Calculated properties

Compound, Case, Method, Remark, net Mo growth per cycle at 100 °C [atoms/nm²]
"thermal ALD of Mo on Mo(110) from Mo(PhEt)2, then (CH3)3CNH2", "doses: 10 Pa for 2 s then 100 Pa for 10 s, with 5 s purges, PhEt: ethylbenzene", a mean-field microkinetic model on RPBE//rev-vdW-DF2 (worse than guessing on published processes), "this model missed its lab check; the model has no sink for the precursor's carbon, so any that stays limits growth; no growth of Mo; that may be false, as this functional puts deposition too far uphill", 0.00